With DD-PBE0 on HSE06 geometries, we obtain for a vacancy next to an In substitutional in diamond-cubic Ge [No. 227] (at the measured lattice, charge -2, spin 1/2, about C2h symmetry, nucleus: Ge with 4 Ge at 2.44 to 2.45 Å, 4.13 Å from the atom with the most spin, mean of 4 alike, the higher in isotropic coupling's size of 2 such) (remark: probably depends on the cell's size; sensitive to the k-mesh) a net spin on the atom (in its Voronoi cell) of 0.014 electrons.
Calculations on the etch step *Hf + *OH + HF(g) + HF(g) → *Hf-F + HF(g) + H2O(g) (HF turning OH into H2O, with a second HF as the proton's relay) on hydroxylated m-HfO2(-111) with 2.3 terminal OH and 2.3 μ-OH per nm² (A = 1.31 nm² per surface cell) with ωB97M-V//r2SCAN+rVV10 (remark: not checked against measurements) yield a reaction energy (from the separated reactants to the separated products) of -0.20 eV, a reaction energy (from the separated reactants to the separated products, at the best site found) of -0.53 eV and a reaction energy (from the separated reactants to the adsorbed products, before desorption) of -2.61 eV.
With ωB97M-V//ωB97X-D3(BJ), we obtain for the gas-phase dissociation Co(CO)2(NO)(NCMe)⁺ → Co(CO)2(NCMe)⁺ (rearranged) + NO (NCMe: acetonitrile) (remark: not checked against measurements; spin-contaminated) a dissociation energy at 0 K of 0.73 eV.
With r2SCAN, we obtain for P on Si's site with added H near the interface of HfO2 on Si(001) (0.4 Å into the Si from interface 1, the upper (001) face of Si against HfO2) (remark: one site in one model; includes a wider rearrangement of the stack; the passivant doesn't stay bonded at the defect; not checked against measurements) a binding energy (positive if bound) relative to a free H atom (charge +1 before and after) of 0.99 eV and a binding energy (positive if bound) relative to a free H atom (Fermi level at the VBM of Si) of 1.84 eV.
Calculations on an O atom (bonded to 1 In, 1 Ga and 2 Zn; 2.86 Å from the defect) at an O vacancy holding two H (charge +2; as one H on metal and a hydroxyl; the missing O was bonded to 3 In and 1 Zn; nearest metals In at 2.1 Å, In at 2.3 Å, Zn at 2.3 Å, In at 2.6 Å and Ga at 3.3 Å) in amorphous In-Ga-Zn-O (In:Ga:Zn = 4:1:1) with r2SCAN (remark: not checked against measurements; a learned potential made the glass; without the cell's charged background, about 0.2 eV higher per unit of positive charge; with the core hole its sign may differ) yield an initial-state O 1s binding-energy shift (relative to its element's mean in the defect-free film) of 0.46 eV and an initial-state O 1s binding-energy shift (relative to the same atom without the defect) of 0.54 eV.
With DD-PBE0 on HSE06 geometries, we obtain for W on Hf's site next to a vacancy of O in HfZrO4 [Pc] (polar orthorhombic phase, Hf and Zr in alternate (001) planes, charge +3, spin 1/2, on the O site with 2 Hf and 2 Zr at a mean 2.19 Å, about C1 symmetry, nucleus: W with 6 O at 1.81 to 2.13 Å, part of the defect and with the most spin) a net spin on the atom (in its Voronoi cell) of 0.723 electrons.
Calculations on Hf incorporated on the Ge sublattice in hexagonal GeO2 (charge 0, atom: Ge with 4 O at 1.73 to 1.76 Å, 3.3 Å from the defect) with PBEsol ΔSCF on r2SCAN geometries (remark: such values missed their lab check) yield a core-level Ge 2p binding-energy shift (relative to the perfect crystal) of -0.18 eV.
Calculations on an O atom (bonded to 1 Ga and 3 Zn; 3.09 Å from the defect) at an O vacancy holding one H (charge +1; as H on metal; the missing O was bonded to 1 Ga and 2 Zn; nearest metals Zn at 1.6 Å, Zn at 1.9 Å, Ga at 2.8 Å, Ga at 3.2 Å and Ga at 3.4 Å) in amorphous Ga-Zn mixed oxide with a molar Ga-to-Zn ratio of 1:1 with HSE06 on r2SCAN geometries (remark: such values missed their lab check; a learned potential made the glass; includes a lasting rearrangement of the glass) yield a quadrupole coupling C_Q of ¹⁷O of -2.48 MHz.
With PBEsol, we obtain for the band of the symmetric Ru-Si stretch of SiH bonded to three Ru (one mode per cell) at the reacting site before the step SiH3* → SiH2* + H* (earlier: SiH4 dissociates at its bond to H) on clean Ru(0001) surface (A_cell = 1.0 nm²) (remark: such values missed their lab check in r2SCAN+rVV10; other bonds also changed, which the equation doesn't show) a harmonic wavenumber of 407 cm-1.
Calculations on the ligand transfer O* + NbF5 → O-NbF4* + F*, which hands F to a top Al atom (originally bonded to 3 O) on amorphous Al2O3 at zero adsorbate coverage (A = 1.11 nm² per surface cell) with ωB97M-V//r2SCAN+rVV10 (remark: not checked against measurements; one patch of a glass that a learned potential made; the ligand ends on another atom) yield a reaction energy (from the separated reactants to the product, at the best site found) of -3.62 eV.
Calculations on those unreacted O-H bonds that were held in place (2 per cell) around the step O-H* + SiMe3(NEt2) → O-SiMe2(NEt2)* + CH4 on a-SiO2 surface at a coverage of 4.1 OH/nm² (A_cell = 1.5 nm²) with finite-field PBEsol (remark: not checked against measurements; one small patch, and a learned potential made the glass; the product may have lower forms; each bond is taken as a local mode) yield a summed infrared intensity of their stretches (after the step, field normal to the surface) of 11 km/mol.
Calculations on outward diffusion of F at the Cu(111) surface (the most weakly bound atom of an adsorbed layer of 5.9 F atoms/nm² (3 per cell), with the others left on the surface, from its most stable site 2.15 to 4.3 Å deep to that up to 2.15 Å deep) with BEEF-vdW on rescaled rev-vdW-DF2 geometries (remark: not checked against measurements; a host atom moved far off its site; metastable, as a structure with a displaced host atom lies lower; a lower minimum on the inner side makes the barrier from there higher; the saddle leads to a state with a displaced host atom; not the effective barrier, as the route passes a lower minimum that would trap the atom) yield an energy of the saddle point relative to the starting site (without zero-point energy) of 0.00 eV.